F₉Fe₂K₃Ni [P4/mmm] / PBE+U / lattice constant a 4.185 Å / lattice constant c 12.25 Å